Ti2FeCo (space group P4/mmm) by PET-OMat-S (machine-learned potential) -> ΔH_mix relative to TiFe (Pm-3m) and TiCo (Pm-3m) 4.846 meV atom⁻¹